First-principles data

Task: estimate the r²SCAN result for tetragonal BaCl2F8 in I-4.
Answer: mean Bader basin volume V_Bader of Ba 23.5 Å^3, mean Bader basin volume V_Bader of Cl 15.2 Å^3 and mean Bader basin volume V_Bader of F 14.5 Å^3

Q: What does r²SCAN give for CuNb3O8 in P21/c?
A: The mean Bader basin volume V_Bader of Cu is 10.4 Å^3, the mean Bader basin volume V_Bader of Nb is 9.3 Å^3 and the mean Bader basin volume V_Bader of O is 12.6 Å^3.

Task: estimate the r²SCAN+U+rVV10 result for monoclinic NH4Co(HCO2)Cl2 in C2/c.
Answer: mean Bader basin volume V_Bader of N 15.9 Å^3, mean Bader basin volume V_Bader of H 3.3 Å^3, mean Bader basin volume V_Bader of Co 9.9 Å^3, mean Bader basin volume V_Bader of C 6.7 Å^3, mean Bader basin volume V_Bader of O 15.4 Å^3 and mean Bader basin volume V_Bader of Cl 29.0 Å^3

Q: What does r²SCAN give for La6Ir3Se in P21/m?
A: The mean Bader basin volume V_Bader of La is 26.0 Å^3, the mean Bader basin volume V_Bader of Ir is 35.6 Å^3 and the mean Bader basin volume V_Bader of Se is 37.0 Å^3.